When CrMnNi6 (P4/mmm) is calculated with DFT (r2SCAN), the compression modulus is 195 GPa.
We ran DFT (r2SCAN) on BaO2 (Pnma) and found that its compression modulus is 66 GPa. In the lab, BaO2 (I4/mmm) shows a bulk modulus of 105 GPa.
We ran r2SCAN+rVV10 on TiZrS4 (C2/m) and found that its compression modulus is 40 GPa.
We ran DFT (r2SCAN) on Mn2VTiAs4 (P2/m) and found that its compression modulus is 86 GPa.
When Cu3GeSe2S2 (C2) is calculated with DFT (r2SCAN), the compression modulus is 79 GPa.
When GaMnMgO4 (P4122) is calculated with r2SCAN+U, the compression modulus is 168 GPa.
When CaP2O6 (Cc) is calculated with DFT (r2SCAN), the compression modulus is 62 GPa.
We ran DFT (r2SCAN) on Ca3Sc2Ge3O12 (Ia-3d) and found that its compression modulus is 131 GPa.